Computed values

formula & space group & system & method & remark & result \\
\hline
rhombohedral Ca$_4$As$_2$HBr & R-3m, No. 166 & - & r2SCAN meta-GGA & - & C13 20.86 GPa; C33 28.77 GPa; C44 22.45 GPa; ν$_{VRH}$ 0.255; longitudinal acoustic velocity (polycrystalline average) 4.153 km/s; transverse wave speed c$_T$ in a polycrystalline solid 2.384 km/s \\
triclinic C$_8$H$_6$N$_2$O$_2$Se$_4$ & P-1, No. 2 & +1.6% (100) biaxial strain & DFT-LDA & doubtful & electron effective mass 0.72 m_0 \\
monoclinic Ba$_3$Ag$_2$Sb$_4$ & C2/m, No. 12 & - & HISS & - & mean atomic volume 33.4 Å3/atom \\
cubic TiPd$_7$ & Fm-3m, No. 225 & under an applied pressure of 3 GPa & optPBE-vdW & - & ν$_{VRH}$ 0.345; longitudinal acoustic velocity (polycrystalline average) 4.968 km/s; transverse wave speed c$_T$ in a polycrystalline solid 2.418 km/s; θ$_D$ from the mean sound velocity 327.0 K \\
Ag3BiO4 & P-43m & - & DFT (PBEsol) & - & lowest q = 0 optical phonon frequency ν$_{opt}$ (minus sign if imaginary) -25.98 cm-1 \\
Pb2FeBiO6 & Fm-3m & - & r2SCAN meta-GGA & - & net spin moment 0.49 μ_B/atom \\
orthorhombic HfIrAg & Cmcm, No. 63 & - & HSE06 hybrid DFT & - & near-Fermi-level density of states (DOS, window half-width ≈ 0.2 eV) 0.324 states/eV per atom \\
tetragonal BaAu$_2$Al$_2$ & I4/mmm, No. 139 & under an applied pressure of 0.5 GPa & MS2 & - & near-Fermi-level density of states (DOS, window half-width ≈ 0.2 eV) 0.647 states/eV per atom; enthalpy with the P4/nmm phase taken as zero 52.99 meV/atom \\
orthorhombic ScAgHfS$_4$ & Imma, No. 74 & - & PET-MAD-S 1.6 (machine-learned potential) & - & polycrystalline shear modulus in the Voigt-Reuss-Hill approximation 24.83 GPa; Hill Young's modulus E$_H$ 66.91 GPa; ν$_{VRH}$ 0.348; longitudinal acoustic velocity (polycrystalline average) 4.615 km/s; transverse wave speed c$_T$ in a polycrystalline solid 2.231 km/s; θ$_D$ from the mean sound velocity 267.0 K \\
trigonal VPt$_2$Se$_6$ & P-3m1, No. 164 & same cell size and shape as VPt$_2$S$_6$ & DFT-LDA & - & near-Fermi-level density of states (DOS, window half-width ≈ 0.2 eV) 0.397 states/eV per atom; spin polarization near the Fermi level 40.82 %; maximum local spin moment 1.126 μB \\
triclinic IBrCl$_2$ & P-1, No. 2 & - & vdW-DF-C09 & - & hole effective mass (harmonic mean over directions) 2.266 m_0; polycrystalline shear modulus in the Voigt-Reuss-Hill approximation 8.31 GPa; Hill Young's modulus E$_H$ 21.59 GPa; ν$_{VRH}$ 0.299 \\
tetragonal CaNi$_2$GeSi & P4/nmm, No. 129 & same cell size and shape as CaPt$_2$GeSi & MACE-MPA-0 (machine-learned potential) & - & polycrystalline shear modulus in the Voigt-Reuss-Hill approximation 29.31 GPa; Hill Young's modulus E$_H$ 72.81 GPa; C11 98.99 GPa; C12 10.41 GPa; C13 30.56 GPa; C33 82.16 GPa \\